DFT results

Within MS1, Sc2Bi2TeSe in P4mm ((100)-plane biaxial strain: +1%) is found to have a density of states within about 0.2 eV of the Fermi level of 0.153 states/eV per atom.

V8Ge in I4/mmm (same cell size and shape as Mn8Ge) was studied in PBEsol, where its density of states within about 0.2 eV of the Fermi level equals 1.028 states/eV per atom.

Within SCAN, Ta2GaSi in P63/mmc is found to have a density of states within about 0.2 eV of the Fermi level of 0.534 states/eV per atom.

Within BLYP, Ti2Cu3 in P4/nmm is found to have a density of states within about 0.2 eV of the Fermi level of 0.496 states/eV per atom, a spin polarisation near the Fermi level of -5.61 % and a largest spin moment on one atom of 0.280 μB.